Ga2 La1 (space group P6/mmm, hexagonal) by rev-vdW-DF2 → lowest optical phonon at the zone centre (negative if imaginary) -54.85 cm⁻¹